Simulation summary

YSc2Al2N5 (space group Immm)
functional: rev-vdW-DF2
remark: doubtful: it includes the strain energy of another functional's geometry
E_form: -1.6 eV per atom